DFT results

Crystal & Symmetry & Method & Result \\
\hline
LiSrTa$_{2}$O$_{6}$(OH) & Ama2 & HSE06 with spin-orbit coupling & ΔE$_{valley}$ (VBM, HSE06) 0.000 meV \\
ordered TaPtGa$_{0.5}$Al$_{0.5}$ & P-4m2 & HSE06 with spin-orbit coupling & ΔE$_{valley}$ (VBM, HSE06) 394 meV; HSE06+SOC band gap indirectness (E$_{dir}$ − E$_{g}$) 0.03 eV \\
Os$_{3}$GaSiP & P2$_{1}$2$_{1}$2$_{1}$ & HSE06 with spin-orbit coupling & ΔE$_{valley}$ (VBM, HSE06) 360 meV; HSE06+SOC band gap indirectness (E$_{dir}$ − E$_{g}$) 0.01 eV \\
AgHgSbI6 & R3 & HSE06 with spin-orbit coupling & ΔE$_{valley}$ (VBM, HSE06) 0.000 meV; HSE06+SOC band gap indirectness (E$_{dir}$ − E$_{g}$) 0.18 eV \\